DFT results

vdW-DF3-opt2 predicts that In3Se4 [R-3m] has a density of 6.19 g/cm³, an energy above competing phases of -15 meV/atom and a states at Fermi level of 0.16 per eV per atom.
r2SCAN+rVV10 gives Al3Se2S2 [C2/m] a density of 3.83 g/cm³, an energy above competing phases of 158 meV/atom, a cohesive energy of 4.17 eV/atom and a states at Fermi level of 0.19 per eV per atom.
r2SCAN meta-GGA gives OsTi15Hf8O48 [P1] a density of 6.22 g/cm³, an energy above competing phases of 46 meV/atom and a cohesive energy of 7.03 eV/atom.
r2SCAN meta-GGA predicts that Mn2WP12 [C2/c] has a density of 5.10 g/cm³, an energy above competing phases of 7 meV/atom and a cohesive energy of 4.00 eV/atom.
r2SCAN meta-GGA gives VAlCa2O5 [Ima2] a density of 3.69 g/cm³, an energy above competing phases of -12 meV/atom and a cohesive energy of 6.10 eV/atom.
rev-vdW-DF2 gives InGeSe3 [P-31m] a density of 5.45 g/cm³ and an energy above competing phases of -30 meV/atom.
r2SCAN+rVV10 gives Ga3Ca7N2 [Cmmm] a density of 3.14 g/cm³, an energy above competing phases of 16 meV/atom, a cohesive energy of 3.58 eV/atom and a states at Fermi level of 0.47 per eV per atom.
r2SCAN meta-GGA gives La3Pt4Al4 [Immm] a density of 9.60 g/cm³, an energy above competing phases of -23 meV/atom, a cohesive energy of 5.63 eV/atom and a states at Fermi level of 0.43 per eV per atom.